DFT results

OZn, Li–N defect pair (Li_Zn–N_O), charge -1, spin 1/2, about C3v symmetry, nucleus: Zn with 4 O at 1.97 to 2.00 Å, 2.99 Å from the atom with the most spin | r2SCAN on HSE06 geometries | ⁶⁷Zn electric quadrupole coupling e²qQ/h 5.66 MHz | integrated spin magnetization in the atom's Voronoi volume 0.002 electrons